rMS-RPBEl gives a free-standing 2D crystal of WTaS2Se2 a density of states within about 0.4 eV of the Fermi energy of 0.443 states/eV per atom.
r²SCAN predicts that Cr3KO8 in P-1, no. 2 has a highest spin moment of any atom of 2.382 Bohr magnetons.
r²SCAN+D3(BJ)-ATM+SOC predicts that an Al-for-Zn substitution (site 1 of 2) in black zinc diphosphide (1 out of 8) has a substitutional energy of 0.44 eV.
PBEsol predicts that a (110)-oriented SnNiMn surface in F-43m, no. 216 (d_slab = 8.2 Å) (remark: doubtful) has a spin polarization P close to the Fermi level of -21.16 %.